Within r2SCAN meta-GGA, a pair made of a fluorine-for-nitrogen substitution and a beryllium-for-gallium substitution (F_N–Be_Ga) in alpha-gallium nitride (charge +1, Cs symmetry, local vibrational mode: the highest of 5) is found to have a kinetic energy distribution (KED) fraction for the Be atom in the defect of 0.53, a fraction of the mode's kinetic energy on an N atom 1.70 Å from the defect's Be (larger fraction of 2 such atoms) of 0.14, a fractional contribution to the mode's kinetic energy from the smaller contributor of 2 nitrogen atoms 1.70 Å from the defect's beryllium of 0.13, a mode kinetic energy fraction on N at 1.71 Å from the defect's Be of 0.03 and an inclination to the c axis of the motion of the beryllium atom in the defect of 88 °.